First-principles data

Cr1 Cu1 S3 Sr1 (P21/m, monoclinic), AFM ↑↑↓↓
functional: r²SCAN
magnetization M: 0.0 μB/atom

Co4 Fe5 Pt1 (P4/mmm, tetragonal), under uniaxial strain of +2.4% in the [001] direction
functional: PET-OMat-S (machine-learned potential)
ΔE vs. the undeformed cell: 2.307 meV atom⁻¹
applied uniaxial stress (σ > 0 for tension): 2.649 GPa

Al7 Co2 Ni1 Ru4 (C2/m, monoclinic)
functional: MS-B86bl
remark: doubtful: it includes the strain energy of another functional's geometry
enthalpy of formation: -0.7 eV/atom

Ga3 Nb4 (P6/mmm, hexagonal), under uniaxial strain of +0.5% in the [1-100] direction
functional: GGA-PBEsol
electronic DOS in a window of about ±0.2 eV centered on the Fermi energy: 0.844 states/eV per atom
ΔE vs. the undeformed cell: 0.205 meV atom⁻¹
applied uniaxial stress (σ > 0 for tension): 0.977 GPa

O3 Pd1 Sr1 (P63/mmc, hexagonal)
functional: BEEF-vdW
remark: without LO-TO splitting
highest-frequency Γ mode without LO–TO splitting: 581 1/cm

Fe3 Mn1 (P63/mmc, hexagonal)
functional: GGA-PBEsol
remark: doubtful
shear sound speed (polycrystalline): 4.508 km/s
elastic Debye temperature θ_D: 687.1 K

Bi2 Ni1 Ru1 Ti2 (I-42d, tetragonal), biaxial ε_∥ = +0.8%, (001) plane
functional: HSE
electron effective mass: 0.75 mₑ

Hf8 Pt1 (I4/mmm, tetragonal)
functional: GGA-PBEsol
electronic DOS in a window of about ±0.2 eV centered on the Fermi energy: 1.361 states/eV per atom

VMoFe2As4 (Pm)
functional: r²SCAN
cell volume per atom: 15 Å³ per atom

Ni1 O2 Sb1 (C2221, orthorhombic), ISPIN = 1
functional: v2-sregTM
electronic DOS in a window of about ±0.4 eV centered on the Fermi energy: 0.638 states/eV per atom

C1 Fe2 Sn1 W1 (P4/mmm, tetragonal), biaxial ε_∥ = +2%, (001) plane
functional: HISS
electronic DOS in a window of about ±0.2 eV centered on the Fermi energy: 0.228 states/eV per atom
degree of spin polarisation around E_F: -65.78 %
highest spin moment of any atom: 2.617 Bohr magnetons

ordered Na0.75Li0.25AlC (P-6m2, hexagonal)
functional: HSE03
computed direct band gap: 0.602 eV

Cu1 I1 O6 Sr1 (P-31c, trigonal), biaxial ε_∥ = -3%, (0001) plane
functional: LDA
remark: doubtful: the average over energy may be far from the value at the Fermi level itself, and can even change the other way
electronic DOS in a window of about ±0.4 eV centered on the Fermi energy: 0.564 states/eV per atom

Ca2Ru2N3 (C2/m)
functional: r²SCAN
computed E_gap: 0.0 eV

SFWO (Fm-3m, cubic), ferromagnetic (001) planes stacked antiferromagnetically
functional: HSE12s
computed E_gap: 0.0 eV

Cs2KHS2O8 (C2/m), on the lattice of Cs2KHSe2O8
functional: evGW0@r²SCAN
computed direct band gap: 8.320 eV

Ag2 Br5 In1 (Cmcm, orthorhombic)
functional: SevenNet-0 (machine-learned potential)
remark: doubtful: it relaxed to a cell whose proportions differ from the given one's by over 8%; without LO-TO splitting
highest-frequency Γ mode without LO–TO splitting: 198 1/cm

In3GaTa4O16 (C2), on the lattice of In3GaV4O16
functional: HSEsol
computed direct band gap: 5.768 eV

Ag1 Al6 Co1 (R-3, rhombohedral)
functional: HISS+SOC
computed E_gap: 0.0 eV

ordered Ga0.2Al0.8As (I-4m2, tetragonal)
functional: r²SCAN
cell volume per atom: 23 Å³ per atom

Mn1 Se4 Te1 Zn4 (I-4, tetragonal), constrained to the Cd4MnSe4Te lattice
functional: r²SCAN
polycrystalline shear modulus in the Voigt-Reuss-Hill approximation: 20.91 GPa
Hill-averaged Young's modulus: 48.48 GPa
C11: 48.76 GPa
C12: 9.81 GPa
C13: 12.63 GPa
C33: 45.58 GPa

Co1 Fe1 Ge4 Y2 (C2, monoclinic), C2-type ordering
functional: GGA-PBEsol
cell volume per atom: 17 Å³ per atom

Cs2 H2 Te1 (C2/c, monoclinic), biaxial ε_∥ = +2%, (010) plane
functional: GGA-PBEsol
ΔE vs. the undeformed cell: 0.964 meV atom⁻¹
average in-plane normal stress (+ tensile, − compressive): 0.245 GPa

chalcopyrite silver aluminum disulfide, shear strain of +4.5% between the [110] and [001] directions
functional: HSE
remark: doubtful
orientationally averaged effective hole mass (harmonic average): 0.914 mₑ